Crystal; Case; Method; Remark; ⁶⁷Zn quadrupolar coupling constant C_Q [MHz]
amorphous InGaZnO4 generated with a cooling rate of 270 K/ps; "Zn atom (bonded to 5 O; 3.87 Å from the defect) at interstitial H (charge -1; as a hydroxyl; nearest metals Zn at 2.2 Å, Zn at 2.3 Å, In at 2.5 Å, In at 2.6 Å and In at 2.7 Å)"; LAK on r²SCAN geometries; "such values missed their lab check; a learned potential made the glass; metals trap two of the electrons, and in HSE06 such forms are almost never as stable as charge +1; includes a lasting rearrangement of the glass"; 21.0